DFT results

At the MPB, on r2SCAN with the gap of HSE06 level, double perovskite AlCa₂NbO₆ shows a minimum wavelength for anomalous GVD in a waveguide of 622 nm.
At the MPB, on r2SCAN with the gap of HSE06 level, Ba3Lu2O5Te in P4/mmm shows a minimum wavelength for anomalous GVD in a waveguide of 719 nm.
At the MPB, on r2SCAN with the gap of HSE06 level, Pb8Ti8O23 in Pmm2 shows a minimum wavelength for anomalous GVD in a waveguide of 1166 nm.
According to MPB, on r2SCAN with the gap of HSE06, HfO₄Si in I4₁/amd has a minimum wavelength for anomalous GVD in a waveguide of 505 nm.
At the MPB, on r2SCAN+rVV10 with the gap of HSE06 level, CdCs₂GeTe₄ in I-42m (remark: the shortest wavelength that was tried) shows a minimum wavelength for anomalous GVD in a waveguide of 971 nm.
At the MPB, on r2SCAN with the gap of HSE06 level, Sr4Ga2O7 in P21/c shows a minimum wavelength for anomalous GVD in a waveguide of 656 nm.
At the MPB, on r2SCAN with the gap of HSE06 level, BiScTe₃ in R3m shows a minimum wavelength for anomalous GVD in a waveguide of 949 nm.
According to MPB, on r2SCAN with the gap of HSE06, Ca₂NbO₆Y in P2₁/c has a minimum wavelength for anomalous GVD in a waveguide of 624 nm.
At the MPB, on r2SCAN with the gap of HSE06 level, zincblende MgTe shows a minimum wavelength for anomalous GVD in a waveguide of 802 nm.
According to MPB, on r2SCAN with the gap of HSE06, AlLiO₄Ti in Imma has a minimum wavelength for anomalous GVD in a waveguide of 688 nm.
At the MPB, on r2SCAN with the gap of G0W0 from r2SCAN level, Ag₂O₃Si in P2₁2₁2₁ (gap: G0W0) shows a minimum wavelength for anomalous GVD in a waveguide of 821 nm.
According to MPB, on r2SCAN with the gap of HSE06, O₁₂Ra₄Ti₃Zr in I4mm has a minimum wavelength for anomalous GVD in a waveguide of 659 nm.
At the MPB, on r2SCAN with the gap of HSE06 level, As₂GeK₂ in Ibam shows a minimum wavelength for anomalous GVD in a waveguide of 993 nm.
According to MPB, on r2SCAN with the gap of HSE06, SnSr₂ in Pnma (remark: the shortest wavelength that was tried) has a minimum wavelength for anomalous GVD in a waveguide of 2329 nm.
At the MPB, on r2SCAN with the gap of HSE06 level, tetragonal NaO₃Ta in P4/mbm shows a minimum wavelength for anomalous GVD in a waveguide of 691 nm.
According to MPB, on r2SCAN with the gap of HSE06, Sr2YTaO6 in I4/m has a minimum wavelength for anomalous GVD in a waveguide of 598 nm.
At the MPB, on r2SCAN with the gap of HSE06 level, Ba₂O₇Ta₂ in Cmcm shows a minimum wavelength for anomalous GVD in a waveguide of 609 nm.
According to MPB, on r2SCAN+rVV10 with the gap of HSE06, AgZn2AlTe4 in I-42m has a minimum wavelength for anomalous GVD in a waveguide of 799 nm.
At the MPB, on r2SCAN+rVV10 with the gap of G0W0 from r2SCAN level, KInTe2 in I4/mcm (gap: G0W0) shows a minimum wavelength for anomalous GVD in a waveguide of 779 nm.
At the MPB, on r2SCAN with the gap of HSE06 level, Ba₂La₂O₅ in Cmce shows a minimum wavelength for anomalous GVD in a waveguide of 600 nm.
According to MPB, on r2SCAN with the gap of HSE06, chalcopyrite As₂GeZn in I-42d (remark: the shortest wavelength that was tried) has a minimum wavelength for anomalous GVD in a waveguide of 1327 nm.
According to MPB, on r2SCAN with the gap of HSE06, Al₂MgO₄ spinel has a minimum wavelength for anomalous GVD in a waveguide of 559 nm.
According to MPB, on r2SCAN with the gap of HSE06, GaS in R3m has a minimum wavelength for anomalous GVD in a waveguide of 633 nm.